DFT results

[r2SCAN with HSE06 band edges] ordered Mg₀.₇₅Hg₀.₂₅S in Pmn2₁, #31, lithium incorporated on the mercury sublattice (LiHg), growth conditions giving the lowest defect formation energy: defect formation energy E^f for a mid-gap Fermi level = 0.37 eV
[r2SCAN with HSE06 band edges] ordered Ga₀.₅Al₀.₅N in P3m1, #156, native nitrogen interstitial (Nᵢ), growth conditions giving the lowest defect formation energy: defect formation energy E^f for a mid-gap Fermi level = 5.58 eV
[r2SCAN with HSE06 band edges] chalcopyrite magnesium silicon phosphide, arsenic incorporated on the silicon sublattice (AsSi), growth conditions giving the lowest defect formation energy: defect formation energy E^f for a mid-gap Fermi level = 1.00 eV
[r2SCAN with HSE06 band edges] forsterite (Mg2SiO4) in Pnma, Al on Mg's site, site 4c at 0.22 0.25 0.49, in the growth that favours it most: defect formation energy E^f for a mid-gap Fermi level = -0.26 eV
[r2SCAN with HSE06 band edges] AgTaS₃ in Cmcm, #63, tantalum antisite on the silver site (TaAg), growth conditions giving the lowest defect formation energy (remark: further charges may be stable): defect formation energy E^f for a mid-gap Fermi level = 3.87 eV
[r2SCAN with HSE06 band edges] ordered ZnSiAs₁.₅P₀.₅ in C2, #5, silicon antisite on the zinc site (SiZn), growth conditions giving the lowest defect formation energy: defect formation energy E^f for a mid-gap Fermi level = 1.52 eV
[r2SCAN with HSE06 band edges] MgGa₂SiN₄ in I-42m, #121, magnesium vacancy (VMg), growth conditions giving the lowest defect formation energy (remark: further charges may be stable): defect formation energy E^f for a mid-gap Fermi level = 4.17 eV
[r2SCAN+rVV10 with HSE06 band edges] indium phosphide, silver in an interstitial position (Agᵢ), growth conditions giving the lowest defect formation energy: defect formation energy E^f for a mid-gap Fermi level = 1.31 eV
[r2SCAN+rVV10 with HSE06 band edges] ordered InAs₀.₈₇₅P₀.₁₂₅ in F-43m, #216, magnesium incorporated on the indium sublattice (MgIn), Wyckoff site 16e at 0.62, 0.62, 0.62, growth conditions giving the lowest defect formation energy: defect formation energy E^f for a mid-gap Fermi level = 0.64 eV
[r2SCAN with HSE06 band edges] Hf₂Pd₂AlSb in I-42d, #122, oxygen incorporated on the antimony sublattice (OSb), growth conditions giving the lowest defect formation energy (remark: further charges may be stable): defect formation energy E^f for a mid-gap Fermi level = 5.19 eV
[r2SCAN with HSE06 band edges] Y(CN₂)F in P2₁/m, #11, hydrogen in an interstitial position (Hᵢ), growth conditions giving the lowest defect formation energy: defect formation energy E^f for a mid-gap Fermi level = 1.74 eV
[r2SCAN+rVV10 with HSE06 band edges] YGaS₃ in Ama2, #40, sulfur antisite on the gallium site (SGa), growth conditions giving the lowest defect formation energy (remark: further charges may be stable): defect formation energy E^f for a mid-gap Fermi level = 1.31 eV
[r2SCAN with HSE06 band edges] AgBi₃O₂(PO₄)₂ in P1, #1, nitrogen incorporated on the oxygen sublattice (NO), lattice site 1a (0.21 0.51 0.73), host decomposition products as atomic reservoirs (remark: further charges may be stable): defect formation energy E^f for a mid-gap Fermi level = 4.04 eV
[r2SCAN+rVV10 with HSE06 band edges] ordered Mg₀.₅Zn₀.₅Te₀.₅Se₀.₅ in R3m, #160, tellurium antisite on the selenium site (TeSe), growth conditions giving the lowest defect formation energy (remark: Its formation energy is below zero at every Fermi level, so either the crystal takes up this defect in bulk, or a competing phase that would limit it isn't listed): defect formation energy E^f for a mid-gap Fermi level = -0.11 eV
[r2SCAN with HSE06 band edges] Cu2ZnSnSe4 in I-42m, V on Sn's site, in the growth that favours it most: defect formation energy E^f for a mid-gap Fermi level = 1.21 eV
[r2SCAN+rVV10 with HSE06 band edges] ordered W₀.₅Mo₀.₅S₂ in P-3m1, #164, sulfur antisite on the molybdenum site (SMo), growth conditions giving the lowest defect formation energy (remark: further charges may be stable): defect formation energy E^f for a mid-gap Fermi level = 3.44 eV
[r2SCAN with HSE06 band edges] Ga₂GeSe in I-42d, #122, gallium vacancy (VGa), growth conditions giving the lowest defect formation energy: defect formation energy E^f for a mid-gap Fermi level = 1.94 eV
[r2SCAN+rVV10 with HSE06 band edges] zinc telluride in P6₃mc, #186, aluminum incorporated on the zinc sublattice (AlZn), Wyckoff 2b, x = 1/3, y = 2/3, z = 0.75, at the chemical potential limit most favourable to the defect: defect formation energy E^f for a mid-gap Fermi level = 0.33 eV
[r2SCAN with HSE06 band edges] Hg2(AsO4)F in C2/c, Si on As's site, in equilibrium with the phases into which the crystal would decompose (remark: further charges may be stable): defect formation energy E^f for a mid-gap Fermi level = 2.24 eV
[r2SCAN+rVV10 with HSE06 band edges] ordered CdTe₀.₇₅S₀.₂₅ in Pmm2, #25, native sulfur interstitial (Sᵢ), growth conditions giving the lowest defect formation energy: defect formation energy E^f for a mid-gap Fermi level = 1.42 eV
[r2SCAN with HSE06 band edges] ordered CuInSe₁.₅S₀.₅ in C2, #5, thulium incorporated on the indium sublattice (TmIn), growth conditions giving the lowest defect formation energy: defect formation energy E^f for a mid-gap Fermi level = 1.23 eV
[r2SCAN with HSE06 band edges] Ag3BiO3 in I41, F on O's site, site 8b at 0.04 0.28 0.65, in equilibrium with the phases into which the crystal would decompose (remark: further charges may be stable): defect formation energy E^f for a mid-gap Fermi level = 1.16 eV
[r2SCAN with HSE06 band edges] Al₃BC₃ in P6₃cm, #185, aluminum vacancy (VAl), growth environment most conducive to this defect, lattice site 6c (0.35, 0, 0.89) (remark: further charges may be stable): defect formation energy E^f for a mid-gap Fermi level = 5.02 eV
[r2SCAN with HSE06 band edges] Sr₂MgGe₂O₇ melilite, hydrogen in an interstitial position (Hᵢ), growth conditions giving the lowest defect formation energy (remark: further charges may be stable): defect formation energy E^f for a mid-gap Fermi level = 0.41 eV